Simulation summary

compound, space group, case, method, result
rhodium palladium boride (Rh3PdB2), C2/m, -, DFT-r2SCAN, "electrons per atom (filled shells, Rh 4d) 8.2; band centre from the Fermi level (filled shells, Rh 4d) -2.91 eV; electrons per atom (filled shells, Pd 4d) 9.2; band centre from the Fermi level (filled shells, Pd 4d) -2.90 eV; electrons per atom (filled shells, B 2p) 2.3; band centre from the Fermi level (filled shells, B 2p) -4.49 eV"
Ca3AuZn3 intermetallic, C2/m, -, DFT-r2SCAN, mean Bader charge (Ca) 1.34 e; mean Bader charge (Au) -1.45 e; mean Bader charge (Zn) -0.86 e
β-Sn2P2O7, P-1, -, DFT-r2SCAN, "electrons per atom (filled shells, O 2p) 5.0; band centre from the valence band top (filled shells, O 2p) -4.17 eV"
LaPd2Zn, R-3m, -, DFT-r2SCAN, width of hyperbolic range 0.00 eV; mean interband ε2 from 800 to 2500 nm 34
AgAsSe2, R-3m, -, DFT-r2SCAN, shear modulus 26.2 GPa; Young's modulus 70.1 GPa; Poisson ratio 0.34; density 6.59 g/cm³; hydrostatic bulk modulus 71.0 GPa; universal anisotropy index 0.90
Pt9AgSn2, P4/mmm, -, DFT-r2SCAN, unscreened plasma energy of free electrons 3.99 eV; least unscreened plasma energy over polarisations 3.15 eV; lowest plasmon 23.09 eV; plasmonic quality −ε1/ε2 at 633 nm 0.23; sunlight absorbed by an opaque piece 37 %; daylight through a 10 nm film 15 %
cesium thorium sulfide (CsThS3), C2/m, -, r²SCAN+rVV10, energy above hull 68 meV/atom; cohesive energy 5.10 eV/atom; density 4.90 g/cm³; formation energy with spin-orbit coupling -1.831 eV/atom
CsErGeTe3, P21/m, -, r²SCAN+rVV10, volume 37.7 Å³ per atom
HoPtGa intermetallic, Pnma, -, DFT-r2SCAN, elastic constant (C11) 158 GPa; elastic constant (C12) 90.6 GPa; elastic constant (C13) 94.9 GPa; elastic constant (C22) 211 GPa; elastic constant (C23) 113 GPa; elastic constant (C33) 194 GPa
TaRuRhGe, I-4m2, 99Ru Mössbauer spectrum, DFT-r2SCAN, isomer shift against Ru metal (Ru) -0.39 mm/s; quadrupole coupling (Ru) -0.14 mm/s; field gradient Vzz (Ru) -1.81 ×10²¹ V/m²; field gradient's asymmetry (Ru) 0.00
FrGeF5, Imma, -, DFT-r2SCAN, nearest neighbours (Ge–F) 1.76 Å; nearest neighbours (Fr–F) 3.10 Å
Y4Ir2Au, R-3m, -, DFT-r2SCAN, states at the Fermi level per eV per atom of its element (Y 4d) 0.54; states at the Fermi level per eV per atom of its element (Ir 5d) 0.18; states at the Fermi level per eV per atom of its element (Au 5d) 0.087
La6YIn2 intermetallic, C2/m, -, DFT-r2SCAN, volume 33.1 Å³ per atom
Li2TlAsBr6, R-3, -, r²SCAN+rVV10, field gradient Vzz (Li) 0.009 ×10²¹ V/m²; field gradient's asymmetry (Li) 0.00; quadrupole coupling size (Li) 0.0084 MHz; highest NQR line (Li) 0.0042 MHz; field gradient Vzz (Tl) -8.73 ×10²¹ V/m²; field gradient's asymmetry (Tl) 0.00
CoPd3Al6 intermetallic, P3m1, -, DFT-r2SCAN, elastic constant (C11) 234 GPa; elastic constant (C12) 99.2 GPa; elastic constant (C13) 88.3 GPa; elastic constant (C33) 274 GPa; elastic constant (C44) 75.6 GPa; elastic constant (C14) 6.4 GPa
copper cobalt selenide (CuCo5Se8), F-43m, -, DFT-r2SCAN, elastic constant (C11) 152 GPa; elastic constant (C12) 68.4 GPa; elastic constant (C44) 44.2 GPa
C12H18Br4, Cc, -, DFT-HSE06, calculated least direct gap 5.37 eV; calculated band gap with spin-orbit coupling 5.34 eV
Tl3AgTe2Se6, C2/m, -, r²SCAN+rVV10, energy of formation -0.21 eV per atom
BaPtAuIn, R3m, -, DFT-r2SCAN, mean Bader basin volume (Ba) 28.1 Å³; mean Bader basin volume (Pt) 28.3 Å³; mean Bader basin volume (Au) 28.6 Å³; mean Bader basin volume (In) 21.9 Å³
C4H8CdCl2N8, P21/c, -, DFT-HSE06, calculated band gap 5.26 eV
strontium iridium copper silicide (Sr2Ir2CuSi3), Amm2, -, DFT-r2SCAN, elastic constant (C44) 68.1 GPa; elastic constant (C55) 63.0 GPa; elastic constant (C66) 89.5 GPa
Ce3NiPt2Pb2Sn, Amm2, -, DFT-r2SCAN, "sizes of spin moments (with spin-orbit coupling, Ce) 0.93 μB; net spin moment (with spin-orbit coupling) 3.10 μB per formula unit"
Rb2KTlF4, P2/m, -, r²SCAN shifted to the HSE06 gap, onset of direct absorption at 1 per μm 5.35 eV; calculated onset above band gap 0.13 eV; onset of direct absorption at 10 per μm 5.41 eV; direct absorption at 589 nm 0.00 per μm; efficiency of an ideal solar cell 0.5 μm thick by direct absorption 0.0 %
ordered FeSb1.5As0.5, Pm, -, DFT-r2SCAN, plasma frequency 2.48 eV; rms Fermi velocity 4.10 ×10⁵ m/s; resistivity times mean free path 36.2 ×10⁻¹⁶ Ω m²; lowest plasma frequency 1.58 eV; highest plasma frequency 3.62 eV; resistivity times mean free path along best axis 18.4 ×10⁻¹⁶ Ω m²